Calculated properties

crystal	case	functional	remark	stable charge state across the In0.5Ga0.5As band gap [e]
a regular As-As bond with added H and OH near the interface of Al2O3 on As-terminated In0.5Ga0.5As(001)	1.2 Å into the In0.5Ga0.5As from interface 1, the upper As-terminated (001) face of In0.5Ga0.5As against Al2O3	HISS	one site in one model; shallow levels aren't counted; a lower structure may be missing; includes a wider rearrangement of the stack	0.00